{"formula": "Mg3ZrAg4", "sg": "P4/mmm", "xc": "r2SCAN meta-GGA", "distance between the nearest magnesium and silver atoms [Å]": 2.84, "distance between the nearest zirconium and silver atoms [Å]": 3.01}
{"formula": "CuMnSbO6", "sg": "P42nm", "xc": "r2SCAN meta-GGA", "mean combined spin moment of each Cu atom and the polarization it induces [μ_B]": 1.81, "mean combined spin moment of each Mn atom and the polarization it induces [μ_B]": 2.96}